## NTa (P-6m2), freestanding 1.88-nm-thick (0001)-oriented thin film, 13 atomic layers, Ta-terminated on both sides, T = 300 K, transport along [1-100]
RPBE on rescaled r2SCAN geometries results
remark: not checked against measurements; functionals differ widely on its moments
width-normalized ballistic conductance at ΔEF = -0.2 eV: 11.4 G₀/nm
width-normalized ballistic conductance at ΔEF = -0.1 eV: 10.6 G₀/nm
width-normalized ballistic conductance at ΔEF = +0.1 eV: 7.26 G₀/nm
width-normalized ballistic conductance at ΔEF = +0.2 eV: 5.67 G₀/nm

## Ti (P63/mmc), neutral Ti vacancy
optB86b-vdW on r2SCAN geometries results
remark: not checked against measurements
energy of formation: 2.18 eV